Simulation summary

Compound  Space group  Method  Result
CaFeP2O7  P2_1/c  r²SCAN+U  electron mass 4° off the [101] direction 37 m_0
Bi6GeSe10  R-3m  r²SCAN+rVV10  me* (∥ ab) 0.14 m_0; electron effective mass along the c axis 0.91 m_0
beta-LaSc3(BO3)4  R32  DFT (r2SCAN)  me* (∥ ab) 5.0 m_0; electron effective mass along the c axis 8.7 m_0
CsZn2CrBr8  R-3  r²SCAN+U+rVV10  me* (∥ ab) 4.2 m_0; electron effective mass along the c axis 24 m_0